Calculated properties

[DFT (PBEsol)] Rh3Te (#139): formation energy per atom = -0.10 eV per atom
[G₀W₀@r2SCAN] BiYPbO6 (#149): theoretical G₀W₀ gap = 3.04 eV
[r2SCAN meta-GGA] RhGe2 (Cmce): total magnetic moment per atom = 0.00 μB/atom
[r2SCAN meta-GGA] Nb2LiKO4 (#164): relative area of the most exposed facet family in the Wulff construction = 57 %, elongation ratio of the Wulff shape = 1, particle sphericity from the Wulff construction = 0.76